Computed values

| compound | symmetry | case | theory | result |
|---|---|---|---|---|
| BaSrMg | Imma, No. 74 | constrained to the BaCaMg lattice | r²SCAN | N(E) within ~0.2 eV of E_F 1.354 states/eV per atom; ħω_p (directional average) 2.570 eV; orientationally averaged ρλ figure of merit 22.72 10⁻¹⁶ Ω m² |
| calcium metaphosphate | C2/m, No. 12 | - | DD-RSH-CAM+SOC | theoretical minimum direct band gap 9.771 eV |